Simulation summary

Within DD-r2SCAN, a pair made of O-site F and Hf-site In in monoclinic hafnium(IV) oxide (on the O site with 3 Hf neighbours at a mean 2.08 Å, net spin 1 μB at charge -1 and 0 μB at charge -2) (remark: one charge is never the lowest (negative U); it has rearranged away from the named sites; such values missed their lab check) is found to have an optical ionization energy (vertical) for electron detrapping from charge -2 of 3.74 eV.